DFT results

At the MACE-MPA-0 (machine-learned potential) level, Ba2LaCu2TlO7 (space group Pmm2) (+1% uniaxial strain along [001], other dimensions held) shows an energy relative to the unstrained cell of 0.743 meV/atom and a uniaxial stress, positive in tension of 1.553 GPa.
According to GFN1-xTB (tight binding), InGaAl4P6 (space group C222) (+0.75% uniaxial strain along [010]) has an energy relative to the unstrained cell of 0.237 meV/atom and a uniaxial stress, positive in tension of 0.464 GPa.